Calculated properties

non-crystalline InGaZnO₄, Ga atom (bonded to 5 O and 1 H; to 5 O without the defect; 1.84 Å from the defect) at an O vacancy holding two H (charge 0; as two H on metals; the missing O was bonded to 1 In, 1 Ga and 1 Zn; nearest metals Ga at 1.8 Å, Zn at 2.2 Å, In at 2.3 Å, Zn at 2.8 Å and Ga at 3.6 Å)
functional: LAK on r2SCAN geometries
remark: such values missed their lab check; a learned potential made the glass; includes a lasting rearrangement of the glass
⁷¹Ga QCC (C_Q): -11.1 MHz